r²SCAN+rVV10 gives a surface N atom (bonded to 4 Al; 2.6 Å below the surface's top heavy atom; one of 6 alike) of (10-10) surface of AlN with one OH group bound to each outermost aluminum atom and one hydrogen atom to each outermost nitrogen atom (remark: the surface is metastable, as it has a lower form) a distance from N to its nearest bonded Al neighbour of 1.88 Å and a longest N–Al bond length of 1.89 Å.